Calculated properties

r2SCAN meta-GGA gives the palladium lead antimonide Pd₄PbSb₃ (space group P6̄m2) a volume per atom of 20.9 Å³/atom.

r2SCAN meta-GGA gives α-Cd₃TeO₆ a calculated density of 7.42 g/cm^3, an energy relative to competing phases of 10 meV atom⁻¹ and an E_coh per atom of 3.56 eV per atom.

RPBE gives a (100)-oriented surface of palladium telluride Pd₃Te₄ (space group C2/m) an E_ads(H) from RPBE of 0.48 eV, an OOH adsorption energy using the revised PBE functional of Hammer, Hansen and Nørskov of 4.222 eV and a ΔE_H* − ΔE_OOH* from RPBE of -3.74 eV.

r2SCAN meta-GGA predicts that a dilute Y dopant in hafnium vanadium boride HfVB₄ (space group P6/mmm) has a solution enthalpy ΔH_sol of yttrium of -1.80 eV, a solution energy of Y referenced to its chemical potential at saturation of 0.68 eV and an Y impurity relaxation volume Ω_rel of 4.5 Å³.

r²SCAN+rVV10 predicts that the molybdenum indium arsenide MoIn₁₅As₁₆ (space group Fmm2) has a calculated density of 5.60 g/cm^3, an energy relative to competing phases of 78 meV atom⁻¹, an E_coh per atom of 3.24 eV per atom and a total density of states (TDOS) at EF of 0.10 per eV per atom.

r2SCAN meta-GGA predicts that CrB-type TiB (non-spin-polarized) has a formation energy of -0.89 eV per atom. Experiment gives TiB (Pnma) a formation enthalpy of -160.25 kJ/mol (298 K).

r2SCAN meta-GGA gives intermetallic Hf₅Sn₂ (space group R3̄m) a B0 of 114 GPa.

r²SCAN+rVV10 predicts that a (101)-oriented surface of molybdenum indium aluminum antimonide MoIn₃Al₈Sb₁₂ (space group P1) has a surface energy per unit area of 0.67 J m-2.

a search for surface states (r²SCAN) gives cubic PbZrO3 (space group Pm-3m) (remark: a learned potential puts a cut that couldn't be used 0.29 J/m² lower; the crystal distorts in a learned potential) a calculated intrusion of empty surface bands into the bulk gap of 0.01 eV, a calculated in-gap extent of occupied surface states above the bulk VBM of 0.57 eV and a calculated energy range of the band gap covered by surface states of 0.58 eV.

r²SCAN+rVV10 gives the tantalum telluride Ta₃Te₂ (space group I4/mmm) a B0 of 69 GPa.

r2SCAN meta-GGA predicts that the (110) surface of Ba3Ca2Si2N6 (space group C2/c) has a surface energy per unit area of 0.82 J m-2.

a search for hops corrected in HSE06 (with a learned potential, which alone relaxed some or all structures) predicts that the calcium gallium nitride Ca₃Ga₂N₄ (space group C2/c) has a HSE06 migration barrier of interstitial Cu along the lowest-energy path of 1.113 eV.